Within r²SCAN, monoclinic Cs2WO2F4 [No. 12] is found to have an average distance between Cs and its 12 nearest neighbours of 3.230 Å.